Crystal & System & Theory & Remark & Result \\
\hline
reaction Co(Cp)* + O* → Co(cyclo[CCHCHCHCH])* + OH* on Co(0001) & - & optB88-vdW//rev-vdW-DF2 & this method puts whole depositions too far uphill & ΔE$_{r}$ (each adsorbed species calculated separately) 0.57 eV \\
hydroxylated monoclinic ZrO2(-111), with 4.5 bridging OH per nm² & reaction O-H* + O-Zr(C5H5)(NMe2)2* → (O)2Zr(C5H5)(NMe2)* + HNMe2 (later ligand exchange; following O-H* + ZrCp(NMe2)3 → O-Zr(C5H5)(NMe2)2* + HNMe2; the grafted Zr is bonded to two O of the surface), 1.33 nm² cell & RPBE//r2SCAN+rVV10 & not checked against measurements; may be largely strain & reaction energy ΔE$_{r}$ to the isolated products -0.90 eV; reaction energy with products still adsorbed -0.43 eV; desorption energy of the volatile product -0.47 eV \\
dissociation of adsorbed cyclo[CH(SiH$_{2}$)CHCHCHCH] into adsorbed Cp and adsorbed SiH$_{2}$ on Si-terminated C54-TiSi$_{2}$(111) & - & r2SCAN+rVV10//rev-vdW-DF2 & not checked against measurements; the surface itself rearranges & ΔE$_{r}$ (each adsorbed species calculated separately) -0.32 eV \\
reaction Ru(chd)* + O* → Ru* + cyclo[CH(O)CH2CH2CHCHCH]* on Ru(10-15) & chd: 1,3-cyclohexadiene & r2SCAN+rVV10//rev-vdW-DF2 & this method puts whole depositions too far uphill & ΔE$_{r}$ (each adsorbed species calculated separately) 1.45 eV \\
amorphous Al$_{2}$O$_{3}$ with 7.2×10¹⁴ OH/cm² & reaction O-H* + Hf(OiPr)4 → O-Hf(OiPr)3* + iPrOH (Hf(OiPr)4 = tetraisopropoxohafnium), lateral cell area: 2.22 nm² & rev-vdW-DF2//r2SCAN+rVV10 & not checked against measurements; one patch of a glass that a learned potential made; the slab has a lower form & reaction energy from the separated reactants to the adsorbed products -2.41 eV; E(separated products) − E(separated reactants) -1.74 eV; ΔE$_{des}$ (gaseous product) 0.67 eV \\
methylated amorphous SiO$_{2}$ with 2.8 Si-CH$_{3}$/nm² and 1.4 OH/nm² (model of SiOCH) & reaction Hthd → thd* + H* (by O-H scission, opening one of the surface's Si-O bonds; Hthd = 2,2,6,6-tetramethyl-3,5-heptanedione (enol)), lateral cell area: 1.45 nm² & HSE06-D3(BJ)//r2SCAN+rVV10 & not checked against measurements; one patch of a glass that a learned potential made; the slab may have a lower form & reaction energy from the separated reactants to the adsorbed products -0.09 eV \\
CH$_{3}$CH* + O* → CH$_{3}$C* + OH* step on the (321) surface of Mo & - & r2SCAN+rVV10//rev-vdW-DF2 & not checked against measurements & ΔE$_{r}$ (each adsorbed species calculated separately) 0.02 eV \\
BO* + * → B* + O* on Al-terminated Al$_{3}$Ti(110), with * a surface site & - & rev-vdW-DF2 & not checked against measurements; the surface itself rearranges & ΔE$_{r}$ (each adsorbed species calculated separately) 0.29 eV \\
reaction MoO2Cl2* + Si* → MoO2Cl* + SiCl* on Si-terminated tetragonal MoSi2(112) precovered with 12.1 O per nm² & simulation cell of 1.24 nm² in the surface plane & rev-vdW-DF2 & this method puts whole depositions too far uphill; the surface itself rearranges; an adsorbed state may be short-lived; it may split as it lands; the layer rearranges into a higher form than its reference, and a lower one may exist; the layer rearranges into a lower form than its reference; the layer has a lower arrangement that the search missed; may include a further rebuilding of the surface & ΔE$_{r}$ (each adsorbed species calculated separately) 0.28 eV \\
dissociation of adsorbed H$_{2}$ into 2 adsorbed H atoms on Rh(111) at an I precoverage of 6.0 nm⁻² & simulation cell of 1.01 nm² in the surface plane & r2SCAN+rVV10//rev-vdW-DF2 & not checked against measurements; the slab's lower magnetic state isn't used & ΔE$_{r}$ (each adsorbed species calculated separately) -0.37 eV \\
reaction Al(CH3)2Cl* → Al(CH3)2* + Cl* on Al-terminated θ-CuAl2(001) precovered with 15.7 Al per nm² & simulation cell of 1.46 nm² in the surface plane & rev-vdW-DF2 & this method puts whole depositions too far uphill; the surface itself rearranges & ΔE$_{r}$ (each adsorbed species calculated separately) 0.11 eV \\
otherwise hydrogen-covered silicon (001)-(2×1) surface with SB steps in the rebonded configuration & reaction GeCl2(g) → GeCl2* (addition to dangling bonds; the Ge atom bridges the two sites) at two neighbouring rebonded atoms at a step's foot (bare Si and bare Si), 4.73 nm² slab cell & rev-vdW-DF2//r2SCAN+rVV10 & not checked against measurements; other bonds change too & energy of reaction, from isolated reactants to product -2.08 eV \\